Simulation summary

WC run on L12 Fe3Pt in Pm-3m, +2.4% biaxial strain in the (001) plane, other dimensions held finished: density of states within about 0.2 eV of the Fermi energy = 1.094 states/eV per atom, mean Fermi speed = 3.137 10⁵ m/s, near-E_F spin polarization = -65.21 %, max. atomic spin moment m_s = 2.808 μB; vs measured: unstrained Fe3Pt (Cu3Au type, Pm-3m): ordered moment = 2.7 μB (for Fe, 4.2 K, atomically ordered)
PBE run on ZrTaSiPt in Pmmm, at 12 GPa finished: density of states within about 0.2 eV of the Fermi energy = 0.807 states/eV per atom
vdW-DF-C09 run on oP10-iron tetraboride finished: density of states within about 0.2 eV of the Fermi energy = 0.315 states/eV per atom
r2SCAN run on CoNi2 in Fm-3m finished: density of states within about 0.2 eV of the Fermi energy = 1.576 states/eV per atom, mean Fermi speed = 1.623 10⁵ m/s, near-E_F spin polarization = -85.21 %, max. atomic spin moment m_s = 2.065 μB